At the HSE06 level, Pb<sub>Te</sub><sup>×</sup> in Pb<sub>4</sub>S<sub>2</sub>SeTe (C2) (32-atom cell) shows a computed energy gap between occupied and unoccupied states of 0.000 eV. At the HSE06 level, a (100)-oriented Bi<sub>2</sub>Ba<sub>4</sub>S surface (C2/m) (12.3 Å film) shows a mean nearest-neighbor separation of 3.264 Å, a slab thickness between the outermost nuclei of 10.81 Å and a smallest interatomic separation of 3.074 Å. According to PBEsol, a (101)-oriented Sn<sub>2</sub>Pd<sub>4</sub>La surface (I4/mcm) (11.7 Å film) has an electronic DOS in a window of about ±0.2 eV centered on the Fermi energy of 0.559 states/eV per atom. At the PBEsol level, Nb substituting for Ta in TaMnPd6 (P4/mmm) (1 in 4) shows a lattice parameter a of 3.890 Å, a c-axis length of 7.760 Å, a mean dopant-site bond length (CN = 12) of 2.739 Å and a per-atom volume change ΔV/V<sub>0</sub> of 0.020 %. According to HSE06, Co substituting for Cr in CrN (I4/mmm) (1 in 16) has an electronic DOS in a window of about ±0.4 eV centered on the Fermi energy of 0.002 states/eV per atom, a total spin moment per cell of 3 μB and a maximum local spin moment of 2.547 μB. At the SevenNet-0 (machine-learned potential) level, Ge<sub>Al</sub> in AlFeMnV (F-43m) (1 in 8) shows an energy of substitution of -0.04 eV. At the PBEsol level, Al<sub>2</sub>Co<sub>3</sub>Mo<sub>3</sub> (R32) (remark: without LO-TO splitting) shows a highest-frequency Γ mode without LO–TO splitting of 337 cm⁻¹. At the PBEsol level, In<sub>Pd</sub><sup>×</sup> (site 3 of 5) in InPd<sub>12</sub>Sb<sub>3</sub> (P4/mmm) (32-atom cell) shows an electronic DOS in a window of about ±0.4 eV centered on the Fermi energy of 0.529 states/eV per atom. At the r²SCAN level, V<sub>Se</sub><sup>×</sup> in Y<sub>8</sub>NSe<sub>3</sub>S<sub>3</sub> (R-3m) (30-atom cell) shows an avg. 1NN radial relaxation around the defect (+ outward, − inward) of -0.079 Å and a maximum host-atom displacement of 0.105 Å. According to HSE06+D3(BJ), NbSeS (Cm) has a computed band gap of 0.00 eV. According to PBEsol, V<sub>Sr</sub><sup>×</sup> (site 2 of 2) in InSr<sub>2</sub>NaBr<sub>6</sub> (R3) (30-atom cell) has a computed largest gap near E<sub>F</sub> of 1.833 eV and a computed energy gap between occupied and unoccupied states of 0.449 eV. At the PBE0 level, V<sub>Si</sub><sup>×</sup> (site 5 of 5) in SnSi<sub>11</sub> (P31m) (36-atom cell) shows a maximum local spin moment of 0.178 μB. At the rVV10 level, In substituting for Sn (site 1 of 2) in Zr2TiSn2Se10 (P3m1) (1 in 6) shows an energy of substitution of 0.25 eV. According to PET-OMat-S (machine-learned potential), S<sub>Se</sub><sup>×</sup> (site 1 of 4) in Hg<sub>7</sub>CdS<sub>4</sub>Se<sub>4</sub> (Pm) (32-atom cell, from the pure elements) has an energy of formation of 0.15 eV. According to PET-MAD-S 1.6 (machine-learned potential), a (001)-oriented Ag<sub>4</sub>Au<sub>4</sub>Pd surface (I4/mmm) (8.0 Å film) has a surface energy σ of 1.15 J/m2. According to PBEsol, a neutral Ta vacancy in TaNbIn (I4mm) (27-atom cell, from the pure elements) has an energy of formation of 2.07 eV. According to PET-MAD-S 1.6 (machine-learned potential), Au substituting for Pt (site 1 of 4) in RuPt9Pd2 (P4/mmm) (1 in 18) has an energy of substitution of 0.55 eV. At the SOGGA level, a (001)-oriented RuV<sub>11</sub> surface (Immm) (6.2 Å film) (remark: doubtful: it includes the strain energy of another functional's geometry) shows a surface energy σ of 3.12 J/m2. At the r²SCAN level, Mg<sub>i</sub><sup>×</sup> in Mg<sub>2</sub>CaAsSb (P3m1) (45-atom cell) shows a maximum host-atom displacement of 0.184 Å. According to rVV10, Sb<sub>Ge</sub> in Ni<sub>2</sub>Ge (P6<sub>3</sub>/mmc) (1 in 12) has an energy of substitution of 0.78 eV. According to PBEsol, NbRh3 (Pm-3m) has a heat of formation of -0.55 eV atom⁻¹. At the r²SCAN+D3(BJ) level, a 2D sheet of SnCdSeTe (R3m) (1 layer) shows a heat of formation of -0.18 eV atom⁻¹. At the PBEsol level, a (11-20)-oriented GaZnSr surface (P6<sub>3</sub>/mmc) (6.8 Å film) shows a surface energy σ of 0.97 J/m2. According to PET-OMAD-S (machine-learned potential), PbLiNaGeCl<sub>6</sub> (R3) has a heat of formation of -1.32 eV atom⁻¹. At the r²SCAN level, Sn<sub>2</sub>AuAgSb<sub>2</sub> (Pca2<sub>1</sub>) (remark: doubtful: it includes the strain energy of another functional's geometry) shows an AuSnSb–AgSnSb mixing energy (Pbca endmembers as reference) of 10.41 meV atom⁻¹. At the LDA level, a (001)-oriented Al<sub>2</sub>CoRu<sub>2</sub> surface (I4/mmm) (21.1 Å film) shows a surface energy σ of 1.44 J/m2. At the PET-OMat-S (machine-learned potential) level, CuNi<sub>2</sub>Fe<sub>3</sub> (C2) shows a heat of formation of 0.05 eV atom⁻¹. According to HISS, Ga<sub>2</sub>Au<sub>2</sub>Ni (P3m1) has a computed band gap of 0.00 eV. At the PET-OMat-S (machine-learned potential) level, Sb<sub>As</sub><sup>×</sup> in Al<sub>3</sub>GaAsSb<sub>3</sub> (P3m1) (32-atom cell, from the pure elements) shows an energy of formation of 0.27 eV. At the MS2 level, body-centered cubic Nb shows an electronic DOS in a window of about ±0.4 eV centered on the Fermi energy of 1.438 states/eV per atom. At the TM level, Lu<sub>Ba</sub> in Ni<sub>2</sub>CaBaSi<sub>2</sub> (P4mm) (1 in 4) shows an electronic DOS in a window of about ±0.4 eV centered on the Fermi energy of 0.711 states/eV per atom. At the PBEsol level, a (0001)-oriented Zn<sub>2</sub>Pt<sub>3</sub>Ti<sub>2</sub> surface (R-3m) (19.9 Å film) shows a surface energy σ of 0.98 J/m2.